First-principles data

the Σ3 (11-1)//(-1-15) asymmetric [1-10] tilt grain boundary in cubic diamond Ge was studied in hybrid DFT (HSE06) (remark: not checked against measurements; may depend on the cell's size), where its excess energy of the grain boundary per unit area equals 0.616 J/m^2.
diffusion of the interstitial C along the Σ3 (111)[1-10] symmetric tilt grain boundary in CsCl-type RuAl was studied in DFT (PBEsol) (remark: not checked against measurements), where its [1-10] migration barrier equals 1.06 eV, its [11-2] migration barrier equals 1.06 eV, its migration barrier along the easiest direction, referenced to bulk equals -0.67 eV and its migration barrier in the easiest direction minus the bulk's, plus the segregation energy equals -0.40 eV.
Within LAK on r2SCAN geometries, an In atom (bonded to 5 O; 3.23 Å from the defect) at an O vacancy (charge +2; the missing O was bonded to 1 In, 1 Ga and 1 Zn; nearest metals In at 2.2 Å, Ga at 2.4 Å, Zn at 2.7 Å, Zn at 2.8 Å and In at 3.2 Å) in amorphous-phase InGaZnO4 (remark: such values missed their lab check, which had only other elements; a learned potential made the glass) is found to have a ¹¹⁵In C_Q of -223 MHz.
Zn-site Si (Si_{Zn}) in zinc selenide (ZnSe) was studied in r2SCAN with HSE06 band edges (remark: a further charge may be stable), where its q_max (stable charge states) equals 2 e and its lowest stable charge state equals 0.00 e.
a Si vacancy (V_Si) near the interface of a coherent Si0.75Ge0.25 film on Si(001) (7.6 Å into the Si0.75Ge0.25 from interface 1, at a site bonded to 1 Ge + 3 Si, Fermi level at the VBM of Si0.75Ge0.25, against Si) was studied in hybrid DFT (HSE06) (remark: one site in one model; not checked against measurements), where its E_f (q = +2) equals 4.06 eV, its E_f (q = +1) equals 3.86 eV, its E_f (q = 0) equals 3.73 eV, its E_f (q = -1) equals 4.30 eV and its E_f (q = -2) equals 5.05 eV.
magnesium nickel phosphide (Mg2Ni3P) (R-3m) was studied in r2SCAN + Boltzmann transport (remark: this method missed its lab check), where its ρ_a(673 K), phonon-limited equals 61.1 μΩ cm, its electron-phonon resistivity at 673 K along [001] equals 22.5 μΩ cm and its direction-averaged phonon-limited resistivity at 673 K equals 38.9 μΩ cm.
a 5-layer stack of BN in Ab Ca Ac Ca Ac stacking (registry given bottom first, anions in caps) was studied in rev-vdW-DF2 with spin-orbit coupling (remark: not checked against measurements), where its VBM relative to the vacuum level above (at 0.93 of the way from Γ to K) equals -6.032 eV, its VBM weight on layer 1 from the bottom equals 0.00 %, its VBM weight on layer 2 from the bottom equals 10 %, its VBM weight on layer 3 from the bottom equals 26 %, its VBM weight on layer 4 from the bottom equals 38 % and its VBM weight on layer 5 from the bottom equals 26 %.
Within ωB97M(2)//PBE0-D3(BJ), the gas-phase reaction Al(Me-amd)(CH3)2 → Al(CH3NC(CH3)NCH2)(CH3)2 + H (Me-amd: N,N'-dimethylacetamidinate) (remark: not checked against measurements) is found to have a Δ_rH(298 K) of 369.0 kJ mol⁻¹.
C2H2* → 2 CH* on Al/Ir-terminated IrAl(110) was studied in optB88-vdW//rev-vdW-DF2 (remark: the same calculation in rev-vdW-DF2 missed its lab check), where its transition-state energy relative to the adsorbed reactant equals 1.98 eV and its E_TS − E(gas-phase reactant) equals -0.61 eV.
Within HSE06 on r2SCAN+rVV10 geometries, antipolar orthorhombic (Pbca) ZrO2 with Nb on 12.5% of the cation sites and charge-compensating vacancies on 3.12% of the cation sites (0 GPa, Zr27Nb4O64 quasirandom supercell, single configuration) (remark: not checked against measurements) is found to have an energy difference from the polar Pca2_1 phase, E − E(Pca2_1) of -7.9 meV per formula unit.
Within optB88-vdW//rev-vdW-DF2, the (101) surface of Rh2Si (Pnma) (outer planes as cut: Si/Si/Rh/Rh at depths of 0.0/1.0/1.3/1.5 Å, axes: 5.5 × 3.9 × 7.4 Å) (remark: not checked against measurements) is found to have a surface energy per unit area (at mid-range chemical potentials) of 2.13 J/m^2.
Within DFT (r2SCAN), HfO2 in the tetragonal P42/nmc structure with La replacing 6.25% of the cations, charge-balanced by vacancies on 1.56% of the O sites (on a (111) polar-phase template at 0% epitaxial strain, in its own energetically favored orientation, one Hf30La2O63 quasirandom configuration) (remark: not checked against measurements; the tetragonal cell is distorted, and is tetragonal only on average) is found to have a pseudocubic lattice parameter, shortest axis of 5.127 Å, a median of the three pseudocubic lattice parameters of 5.129 Å and a long-axis lattice parameter of the pseudocubic cell of 5.180 Å.